Calculated properties

r2SCAN+U+rVV10 run on RbPbCoCl5 (C2/c) finished: me* along b = 8.1 m_0, electron mass 9° off the a-axis = 16 m_0
r2SCAN+rVV10 run on CsAg2TaS4 (Ama2) finished: me*[001] = 1.8 m_0, me* along b = 2.1 m_0, me* along a = 3.4 m_0
r2SCAN+rVV10 run on La3SbS6 (Cmc21) finished: me* along b = 0.94 m_0, me* along a = 1.2 m_0, me*[001] = 2.2 m_0
r2SCAN+U run on hexagonal CuFeO2 finished: effective mass of electrons in the (001) plane = 2.2 m_0